Computed values

Compound & Symmetry & Case & Functional & Remark & Result \\
\hline
BiSc$_{3}$Se$_{2}$S$_{4}$ & - & 2D sheet & PBE & doubtful & VBM depth below vacuum 6.7 eV \\
trigonal LaAgZnAs$_{2}$(11$\bar{2}$0) surface & P3m1 & film 6.4 angstroms in thickness & HSE06@PBE & - & VBM depth below vacuum 4.1 eV \\
MgZnSnGeO6 & R3 & - & rigid-ion Morse (force field) & - & cell volume per atom 11 Å3/atom \\
cubic Sc$_{3}$AlN$_{4}$ & Pm$\bar{3}$m & neutral O in an interstitial position ($\mathrm{O_{i}}$), 32-atom cell, chemical potentials of the pure elements & PBE & doubtful: it includes the strain energy of another functional's geometry & ΔE$_{f}$ 1.4 eV \\
AlGaAs2 & P3m1 & - & HSE06@PBE & - & computed E$_{g}$ (direct) 1.424 eV \\
1T-HfSe2 & P-3m1 & sheet, 3 layers & PBE+D3(BJ) & - & average nearest-neighbor distance ⟨d$_{NN}$⟩ 2.671 Å; separation of the outermost nuclei along the surface normal 15.37 Å; average spacing between neighboring layers 6.095 Å \\
rhombohedral LiAgTaNbO$_{6}$ & R3 & - & PBEsol & doubtful & harmonic average of the effective mass of holes over crystal directions 1.895 m_0 \\
NbAlMo & P3m1 & (11-20) surface, 4.5 Å film & r²SCAN+SOC & - & electronic density of states near the Fermi level (within about 0.2 eV) 1.014 states/eV per atom \\